YNb3C3 (#8) by r2SCAN → ρ 6.87 g/cm³, E_coh per atom 7.22 eV per atom, DOS(E_F) 0.29 per eV per atom